DFT results

At the GGA-PBEsol level, the HfAgCuIn(110) surface (F$\bar{4}$3m, no. 216) (6.9 Å film) shows a work function φ of 4.56 eV.
At the r²SCAN level, Sc$_{4}$PtNi$_{2}$Au (R$\bar{3}$m, no. 166) shows a mean atomic volume of 17.2 Å³ per atom.
According to SevenNet-l3i5 (machine-learned potential), LiBa$_{2}$CuP$_{2}$ (P$\bar{6}$m2, no. 187) has a lowest q = 0 optical phonon frequency ν$_{opt}$ (minus sign if imaginary) of 62.65 cm-1.
At the GGA-PBEsol level, a (110)-oriented film of Sn$_{3}$AsTe$_{2}$ (about 12 Å thick (on the ordered crystal's own axes)) (remark: doubtful) shows a mean density of states in a window of roughly ±0.2 eV centred on E$_{F}$ of 0.446 states/eV per atom.